First-principles data

Task: estimate the LDA result for Ag2Al (Cmcm, orthorhombic).
Answer: calculated band gap 0.00 eV